the reaction CuCl* + SiH3* → Cu* + SiH3Cl* on Cu(111) was studied in optB88-vdW//rev-vdW-DF2 (remark: this method puts whole depositions too far uphill), where its reaction energy E<sub>rxn</sub>, non-interacting separate adsorbates equals 0.61 eV.
Within HSE06-D3(BJ)//r²SCAN+rVV10, the reaction O-H* + SiMeCl3 → O-SiMeCl2* + HCl (first ligand exchange) on α-cristobalite SiO<sub>2</sub>(101) with a single-silanol density of 4.9 nm⁻² (1.63 nm² cell) (remark: r2SCAN+rVV10 missed its lab check on barriers) is found to have a transition-state energy above the adsorbed reactants of 0.87 eV, an E<sub>TS</sub> relative to the separated reactants of 0.28 eV, a reverse barrier height measured from the adsorbed product state of 1.28 eV and an overall kinetic barrier (largest E<sub>later</sub> − E<sub>earlier</sub> over all pairs of states, counting desorption) of 0.87 eV.
An O atom (bonded to 4 In; 3.17 Å from the defect) at interstitial H (charge +1; as a hydroxyl; nearest metals In at 2.7 Å, In at 2.8 Å, Zn at 2.9 Å, In at 3.2 Å and In at 3.6 Å) in a-InGaZnO<sub>4</sub> (low density, 4.75 g/cc) was studied in DFT (r2SCAN) (remark: such values missed their lab check; a learned potential made the glass; includes a lasting rearrangement of the glass), where its ¹⁷O quadrupole coupling constant (C_Q) equals 2.04 MHz and its quadrupolar asymmetry equals 0.76.
An O atom (bonded to 2 In and 2 Zn; 3.88 Å from the defect) at interstitial H (charge +1; as a hydroxyl; nearest metals Zn at 2.3 Å, Zn at 2.4 Å, Zn at 2.5 Å, Zn at 2.6 Å and Zn at 2.7 Å) in amorphous indium zinc oxide with an atomic In:Zn ratio of 1:3 was studied in LAK on r²SCAN geometries (remark: such values missed their lab check; a learned potential made the glass; the sign means little, as η is near 1), where its ¹⁷O quadrupole coupling constant (C_Q) equals 2.30 MHz.
Within RPBE//r²SCAN+rVV10, the etch step *Ga + *AsH + HF(g) + HF(g) → *Ga-F + *AsH-H + HF(g) (HF splitting its H-F bond over Ga and AsH, with a second HF as the proton's relay) on GaAs(110), with one OH on each top Ga and one H on each top As (1.35 nm² cell) (remark: not checked against measurements; a better way to the gas may need less; the surface is metastable, as it has a lower form) is found to have an overall barrier height with desorption, max(E<sub>j</sub> − E<sub>i</sub>) for state j after state i of 2.35 eV.
Within r²SCAN+rVV10 with HSE06 band edges, the point defect I<sub>Se</sub> in γ-InSe (R3m, #160) (on the 3a site with 3 In neighbours at a mean 2.65 Å, in the growth that favours it most, with chemical potentials relative to the elements of -1.06 eV for I and -1.31 eV for Se) (remark: not checked against measurements) is found to have an energy of formation for net charge +1 with the electron chemical potential at the VBM of 0.07 eV, an energy of formation for net charge -1 with the electron chemical potential at the VBM of 2.71 eV and a formation energy ΔE<sub>f</sub> with the Fermi level at the center of the bandgap of 0.65 eV.
Within LC-ωPBE-D3(BJ)/SMD//B3LYP-D4, the reaction of aqueous OH⁻ with Si(OSiH<sub>3</sub>)(SiH<sub>3</sub>)<sub>2</sub>-H (a cluster model of the native oxide on silicon) that breaks the Si-H bond (3 further explicit waters, etchant at 1 mol/L, associative path) (remark: this method missed its lab check) is found to have a Gibbs free energy of association of the separated reactants into the reactant complex at 25 °C of 37.9 kJ mol⁻¹, a G<sub>rel</sub> of the intermediate (adduct, 25 °C, separated reactants as reference) of 15.0 kJ mol⁻¹, a Gibbs energy ΔG of the second TS (silicon–hydrogen bond cleavage and 2 hydrogen transfers) relative to the separate reactants at 25 °C of 44.3 kJ mol⁻¹ and a G(product complex) − G(separated reactants) at 25 °C of -85.3 kJ mol⁻¹.
Within LAK on r²SCAN geometries, an O atom (bonded to 2 In and 2 Zn at 1.90 to 2.51 Å) in a-In–Ga–Zn–O with cation ratio In:Ga:Zn = 1:1:4 (defect-free, quenched sample 2) (remark: such values missed their lab check; a learned potential made the glass; the sign means little, as η is near 1) is found to have a ¹⁷O quadrupole coupling constant (C_Q) of -2.44 MHz.
Within r²SCAN + dilute-defect thermodynamics, interstitial Al in CuAl (C2/m) (having pushed one Cu off its site, cell with β = 125°) (remark: not checked against measurements) is found to have an E<sub>f</sub>,eff (low T, stoichiometric composition) of 0.88 eV.
monoclinic (P21/c) HfO2 with Ce on 6.25% of the cation sites, with the dopants filling adjacent cation planes in turn, normal to the polar phase's c axis (stress-free, Hf30Ce2O64 cell) was studied in DFT (r2SCAN), where its average low-frequency dielectric constant at constant strain equals 18.6, its lowest principal clamped static permittivity ε^S equals 15.5, its second-largest principal static permittivity at constant strain equals 19.2 and its ε<sub>max</sub>^S (static, largest principal value) equals 21.0.
gaseous RhF6 (name: rhodium hexafluoride) was studied in ωB97M-V//ωB97X-D3(BJ), where its ground-state spin multiplicity (2S + 1) equals 4.
Al on Si's site next to interstitial H in beta-Si3N4 (P63/m) (charge -1, spin 1/2, about Cs symmetry, nucleus: Si with 4 N at 1.73 to 1.74 Å, 2.74 Å from the atom with the most spin) was studied in r²SCAN on HSE06 geometries (remark: this charge is never the stable one), where its net spin within the atom's Voronoi cell equals -0.001 electrons.